We ran r2SCAN+rVV10 on the reaction Si-H* + HfCl4 → Si-HfCl3* + HCl on H-terminated Si(110) (one H per top-layer Si atom) (in-plane cell area 1.25 nm²) and found that its length of the new Hf-Si bond in the product is 2.67 Å.